{"formula": "chalcopyrite AgInS2", "sg": "I-42d", "case": "Zn_Ag, 25% Zn", "xc": "r2SCAN meta-GGA", "lattice constant a [Å]": 5.821, "lattice constant c [Å]": 11.57, "mean distance from the doped site to its 4 nearest neighbours [Å]": 2.373, "change in volume per atom [%]": -0.368}
{"formula": "TaNbN2", "sg": "P-6", "case": "P_N (next to 2 Nb and 3 Ta), 1 in 18", "xc": "DFT (PBEsol)", "lattice constant a [Å]": 5.244, "lattice constant c [Å]": 5.826, "mean distance from the doped site to its 5 nearest neighbours [Å]": 2.323, "change in volume per atom [%]": 2.961}
{"formula": "Ge3Si", "sg": "P2/m", "xc": "r2SCAN meta-GGA", "lattice constant a [Å]": 6.528, "lattice constant b [Å]": 3.950, "lattice constant c [Å]": 6.836}
{"formula": "W2ReO9", "sg": "P-3m1", "case": "Ta_W, 25% Ta", "xc": "DFT (PBEsol)", "lattice constant a [Å]": 5.386, "lattice constant c [Å]": 6.608, "mean distance from the doped site to its 6 nearest neighbours [Å]": 1.960, "change in volume per atom [%]": 1.297}
{"formula": "Nb3S4", "sg": "P63/m", "expt.": "a = 9.581, c = 3.375 Å (hexagonal)", "xc": "r2SCAN meta-GGA", "lattice constant a [Å]": 9.628, "lattice constant c [Å]": 3.397}
{"formula": "CoCuAl4", "sg": "P4/mmm", "xc": "DFT (PBEsol)", "lattice constant a [Å]": 4.127, "lattice constant c [Å]": 5.359}
{"formula": "Co3Ge2", "sg": "P-6m2", "xc": "DFT (PBEsol)", "lattice constant a [Å]": 3.883, "lattice constant c [Å]": 4.803, "density [g/cm³]": 8.529, "mean distance to the nearest neighbour [Å]": 2.308, "shortest distance between two atoms [Å]": 2.242}
{"formula": "chalcopyrite MgSiP2", "expt.": "a = 5.718 Å (chalcopyrite, 298 K), density = 2.296 g/cm³ (chalcopyrite, X-ray)", "xc": "DFT (PBEsol)", "lattice constant a [Å]": 5.735, "lattice constant c [Å]": 10.08, "density [g/cm³]": 2.292, "mean distance to the nearest neighbour [Å]": 2.322, "shortest distance between two atoms [Å]": 2.249}
{"formula": "HfNbAlC", "sg": "P-3m1", "xc": "r2SCAN meta-GGA", "lattice constant a [Å]": 3.185, "lattice constant c [Å]": 14.13}
{"formula": "SnBi", "case": "(100) film, about 9 Å thick", "xc": "DFT (PBE)", "lattice constant a [Å]": 3.290, "lattice constant b [Å]": 6.203, "mean distance to the nearest neighbour [Å]": 3.121, "height between the outermost atoms [Å]": 6.087}
{"formula": "W2SSe3", "sg": "P3m1", "case": "N_S, 1 in 4", "xc": "r2SCAN+D3(BJ)", "lattice constant a [Å]": 3.250, "lattice constant c [Å]": 12.86, "mean distance from the doped site to its 3 nearest neighbours [Å]": 2.004, "change in volume per atom [%]": -1.164}
{"formula": "Zr2TiN3", "sg": "P-3m1", "xc": "DFT (PBEsol)", "lattice constant a [Å]": 3.148, "lattice constant c [Å]": 7.670}